| crystal | space group | system | functional | remark | result |
|---|---|---|---|---|---|
| NiRhAl2 | P4/mmm, No. 123 | - | AM05 | - | density of states within about 0.2 eV of the Fermi energy 0.540 states/eV per atom; Fermi velocity averaged over the Fermi surface 4.842 10⁵ m/s |
| Mg2ZrIn | C2/m, No. 12 | - | HSE06 | - | density of states within about 0.4 eV of the Fermi energy 0.379 states/eV per atom |
| AlIn3Ge2S2 | C2, No. 5 | with the lattice vectors of AlIn3Si2S2 | evGW@r²SCAN | - | calculated band gap 1.35 eV |
| IrTeCl | P3m1, No. 156 | - | rMGGAC | - | direction-averaged hole mass m_h (harmonic mean) 1.128 m_e |
| HHgCl3 | P-1, No. 2 | at 3 gigapascals | SCAN+rVV10 | - | volume 20.7 A^3/atom |
| Mg2HgZn2S5 | R3m, No. 160 | with the lattice vectors of Mg2HgZn2Se5 | HSE06 | without LO-TO splitting | ω_max(Γ) 330 cm^-1 |
| CoMo3 | Immm, No. 71 | under uniaxial strain of +0.5% in the [001] direction | SevenNet-l3i5 (machine-learned potential) | - | lowest zone-centre optic mode frequency (negative when imaginary) 71.20 cm^-1 |
| Hf2OSe | R3m, No. 160 | - | MACE-MPA-0 (machine-learned potential) | - | heat of formation -1.63 eV per atom |
| ordered ZnS0.5Te0.5 | R3m, No. 160 | - | r2SCAN | - | calculated density 5.037 g/cc; average nearest-neighbour interatomic distance 2.435 Å; lattice parameter a 4.078 Å; unit-cell parameter c 39.89 Å; mean distance between the zinc site and the 4 closest atoms 2.501 Å |
| MgSn2S2Se | Immm, No. 71 | with the lattice vectors of MgPb2S2Se | LAK | - | calculated band gap 0.63 eV |
| Cu4Si | I4/m | +0.75% uniaxial strain along [001] | HSE06 | - | density of states within about 0.2 eV of the Fermi energy 0.182 states/eV per atom; E_strain 0.211 meV/atom; uniaxial normal stress (compression negative) 0.908 GPa |
| CaZnPH | R-3m, No. 166 | - | DD-r²SCANH | - | calculated minimum direct band gap 3.090 eV |